Calculated properties

compound  symmetry  functional  result
triclinic Fe$_{3}$VSb$_{2}$(PO$_{4}$)$_{6}$  P1  r2SCAN+U  electric field gradient V$_{zz}$ at V -6.96 ×10²¹ V/m²; η of the EFG at V 0.96; size of the V NMR quadrupolar coupling C$_{Q}$ 8.75 MHz; highest V NQR frequency 1.69 MHz
monoclinic C$_{12}$H$_{11}$ClFeO  P2$_{1}$  r2SCAN+rVV10  electric field gradient V$_{zz}$ at Cl 35.7 ×10²¹ V/m²; η of the EFG at Cl 0.01; size of the Cl NMR quadrupolar coupling C$_{Q}$ 70.5 MHz; highest Cl NQR frequency 35.2 MHz
LiInCr4S8  F-43m  r²SCAN  electric field gradient V$_{zz}$ at Li 0.00 ×10²¹ V/m²; electric field gradient V$_{zz}$ at In 0.00 ×10²¹ V/m²; electric field gradient V$_{zz}$ at Cr -1.18 ×10²¹ V/m²; η of the EFG at Cr 0.00; size of the Cr NMR quadrupolar coupling C$_{Q}$ 4.30 MHz; highest Cr NQR frequency 2.15 MHz
TaNi6Zn  P4/mmm  r²SCAN  electric field gradient V$_{zz}$ at Ta 1.92 ×10²¹ V/m²; η of the EFG at Ta 0.00; size of the Ta NMR quadrupolar coupling C$_{Q}$ 147 MHz; highest Ta NQR frequency 31.5 MHz; electric field gradient V$_{zz}$ at Zn 0.59 ×10²¹ V/m²; η of the EFG at Zn 0.00
Mg4ScLa  F-43m, no. 216  r²SCAN  electric field gradient V$_{zz}$ at La 0.00 ×10²¹ V/m²; electric field gradient V$_{zz}$ at Sc 0.00 ×10²¹ V/m²; electric field gradient V$_{zz}$ at Mg 0.40 ×10²¹ V/m²; η of the EFG at Mg 0.00; size of the Mg NMR quadrupolar coupling C$_{Q}$ 1.93 MHz; highest Mg NQR frequency 0.579 MHz
tetragonal USbSe  P4/nmm  r2SCAN+rVV10  electric field gradient V$_{zz}$ at Sb -37.9 ×10²¹ V/m²; η of the EFG at Sb 0.00; size of the Sb NMR quadrupolar coupling C$_{Q}$ 497 MHz; highest Sb NQR frequency 149 MHz; electric field gradient V$_{zz}$ at Se -4.95 ×10²¹ V/m²; η of the EFG at Se 0.00
monoclinic Ca$_{5}$Ag$_{2}$Bi$_{5}$  C2/m  r2SCAN+rVV10  electric field gradient V$_{zz}$ at Ag 5.63 ×10²¹ V/m²; η of the EFG at Ag 0.19
rhombohedral Nb$_{2}$Be$_{17}$  R$\bar{3}$m  r²SCAN  electric field gradient V$_{zz}$ at Nb 0.53 ×10²¹ V/m²; η of the EFG at Nb 0.00; size of the Nb NMR quadrupolar coupling C$_{Q}$ 4.13 MHz; highest Nb NQR frequency 0.689 MHz